Simulation summary

According to r2SCAN+rVV10, 4H-SiC(0001), with one H on each top Si atom, after adsorbing 2.0 HCl per nm² (cell area 0.98 nm²) (remark: a rebuilt layer, which a real surface needn't reach; on the hexagonally stacked one of this polytype's two terraces; this method missed its lab check on level shifts) has a shift of the vacuum level from the unmodified surface (against the potential deep in the slab) of 0.19 eV.

According to r2SCAN+rVV10, the reconstructed fluorinated rutile TiO2(110) surface with terminal and bridging F, after adsorption of 5.2 HF/nm² (cell area 1.15 nm²) (remark: a rebuilt layer, which a real surface needn't reach; sensitive to the slab's thickness) has a shift of the vacuum level from the unmodified surface (against the potential deep in the slab) of -0.03 eV.

According to RPBE//r2SCAN+rVV10, initially bare AlN(10-10), after adsorbing 3.2 HCl per nm² (0.93 nm² cell) has a shift of the vacuum level from the unmodified surface (against the potential deep in the slab) of 1.38 eV.

At the RPBE//r2SCAN+rVV10 level, OH-terminated MgO(111) (initial bridging hydroxyl density 13.1 nm⁻²) with 9.8 OH/nm² exchanged for Cl (cell area 0.92 nm²) (remark: a rebuilt layer, which a real surface needn't reach; this coverage is unstable against its neighbours, or a lower structure was missed) shows a shift of the vacuum level from the unmodified surface (against the potential deep in the slab) of 4.11 eV.